* bare Cu(111) versus methylated amorphous SiO2 (a model of SiOCH), with 2.8 Si-CH3 and 1.4 OH per nm², initial uptake of bis(ethylcyclopentadienyl)ruthenium after the inhibitor methanethiol (100 Pa; a full layer wherever it stays), precursor at 10 Pa: transition-state theory on r2SCAN+rVV10 (no better than guessing on published processes) (remark: this method missed its lab check on sticking probabilities; first steps on ideal surfaces, not a film's selectivity; one patch of a glass that a learned potential made; the limits are for a further step that takes 1 s or no time; the slab may have a lower form; this approach missed its lab check on selectivity) lower limit of the common logarithm of the Cu(111)-to-SiOCH uptake-rate ratio at 150 °C -2.5, upper limit of log10(R_Cu(111)/R_SiOCH) for uptake at 150 °C 1.4